Calculated properties

Task: estimate the PBE+D3 result for Li2Ag2SeTe (P4mm).
Answer: ΔH_f -0.59 eV per atom

Task: estimate the PBE result for AuIn (P4/mmm).
Answer: ΔH_f -0.12 eV per atom
Experiment gives AuIn (phase not stated) a formation enthalpy of -10.8 kcal/mol (298.15 K).

Q: What does PBE give for Nb3Pt2Al7 (Fmmm) (remark: doubtful: it includes the strain energy of another functional's geometry)?
A: The ΔH_f is -0.35 eV per atom.

Task: estimate the SCAN result for Y2O3 (P42/nnm) (remark: doubtful: it includes the strain energy of another functional's geometry).
Answer: ΔH_f -3.48 eV per atom
Measurements on Y2O3 (cubic, Ia-3) find a formation enthalpy of -455.4 kcal/mol (298 K).